Nb3Ru5 (space group Cmmm) by DFT (PBE) => net moment 0.00 μB per atom